When H on O's site in a stack of amorphous Al2O3 between TiN(001) electrodes with 5.2 more O per nm² (8.8 Å from the electrode's outer plane at interface 1, in the amorphous Al2O3, at a site bonded to 3 Al, 8.6×10¹³ per cm²) is calculated with DFT-r2SCAN (remark: one site in one model; includes another atom's leaving its site), the equilibrium defect charge state at the electrode's Fermi level is 1 e, the defect-to-electrode electron transfer (Bader charge analysis) is 0.34, the Bader effective charge of the H atom (negative = electrons gained) is -0.80 e and the distance from the H atom to its nearest bonded neighbour, Al is 1.700 angstrom. When La on Hf's site in a stack of monoclinic HfO2(010) between TiN(001) electrodes with 7.5 more O per nm² (10.8 Å from the electrode's outer plane at interface 2, in the monoclinic HfO2, at a site bonded to 7 O, 9.4×10¹³ per cm²) is calculated with DFT-r2SCAN (remark: one site in one model), the equilibrium defect charge state at the electrode's Fermi level is -1 e, the defect-to-electrode electron transfer (Bader charge analysis) is -0.32, the Bader effective charge of the La atom (negative = electrons gained) is 2.14 e and the distance from the La atom to its nearest bonded neighbour, O is 2.240 angstrom. When N at the O site in amorphous HfO2 and amorphous SiO2 between TiN(001) electrodes with 1.7 additional O per nm² (5.0 Å from the electrode's outer plane at interface 1 (with the amorphous HfO2), in the amorphous HfO2, at a site bonded to 4 Hf, 8.6×10¹³ per cm²) is calculated with DFT-r2SCAN (remark: one site in one model), the equilibrium defect charge state at the electrode's Fermi level is -1 e, the defect-to-electrode electron transfer (Bader charge analysis) is -0.43, the Bader effective charge of the N atom (negative = electrons gained) is -1.77 e and the distance from the N atom to its nearest bonded neighbour, Hf is 2.170 angstrom.